| formula | symmetry | system | functional | result |
|---|---|---|---|---|
| MgZnAs₂O₇ | #5 | C2 ordered phase, 33% dissimilar pairs | DFT (PBEsol) | harmonic mean of the directional hole effective masses 3.422 m_0 |
| Ga₃PAs₂ | #8 | +1.2% uniaxial deformation along [001] | HSE06@PBE | calculated lowest direct bandgap 1.236 eV |
| Sr₂MgReO₆ | #225 | - | HSEsol | largest atomic spin magnetic moment 0.486 μ_B |
| NdRh₃C | #221 | +1.5% (001) biaxial strain | PET-OMat-S (machine-learned potential) | E_strain 4.494 meV/atom; mean in-plane stress (negative in compression) 3.118 GPa |